Within LDA, Pt₅InSi (P4/mmm) is found to have a mean atomic volume of 15.5 A^3/atom.
ordered Ge₂Sn₀.₅Si₀.₅N₄ (R3m) ((0001) in-plane biaxial strain of -0.5%) was studied in PBEsol, where its hole conductivity effective mass (directional harmonic mean) equals 0.721 m_0, its strain energy per atom equals 1.006 meV/atom and its mean in-plane stress σ∥ (positive = tensile) equals -2.899 GPa.
Ba₂PbSnO₆ (P4/mmm) was studied in PBE, where its formation energy from the elements equals -1.85 eV per atom.
In₃NP₂ (Pm) ((001) in-plane biaxial strain of -2.4%) was studied in PET-OMat-S (machine-learned potential), where its strain energy per atom equals 12.43 meV/atom and its mean in-plane stress σ∥ (positive = tensile) equals -3.759 GPa.